Within DFT-r2SCAN, Ga substituting for Ge (6-fold site) in SrGe2O5 (space group C2/c) (1 in 8) is found to have a substitution energy of 1.3 eV.

Within r2SCAN+rVV10+SOC, Sb incorporated on the Te sublattice in ordered SnS0.5SeTe0.5 (space group No. 12) (substitution level 1/4) (remark: doubtful: it includes the strain energy of another functional's geometry) is found to have a substitution energy of 1.2 eV.

Within DFT-PBEsol, Hf substituting for Mo (site 2 of 2) in Zn3Mo2O9 (space group P21/m) (1 in 4) (remark: doubtful: the cell isn't fully relaxed) is found to have a substitution energy of 1.3 eV.

Mn incorporated on the Os sublattice (site 2 of 2) in osmium disilicide (OsSi2) (space group No. 64) (substitution level 1/8) was studied in DFT-r2SCAN, where its substitution energy equals 0.9 eV.

Within DFT-PBEsol, Pt incorporated on the Ni sublattice in Li2NiCuO4 (space group No. 10) (substitution level 1/4) is found to have a substitution energy of 0.7 eV.

Pd incorporated on the Au sublattice in AuAg2 (space group No. 71) (substitution level 1/9) was studied in DFT-PBEsol, where its substitution energy equals -0.2 eV.

Within r2SCAN+SOC, Al substituting for Cd (site 2 of 3) in Cd3ZnSe2Te2 (space group Pm) (1 in 12) (remark: doubtful: it includes the strain energy of another functional's geometry) is found to have a substitution energy of 1.0 eV.

Within DFT-HSE06, As incorporated on the Se sublattice (site 1 of 3) in Zn7S4Se3 (space group No. 160) (substitution level 1/9) (remark: doubtful: it includes the strain energy of another functional's geometry) is found to have a substitution energy of 2.4 eV.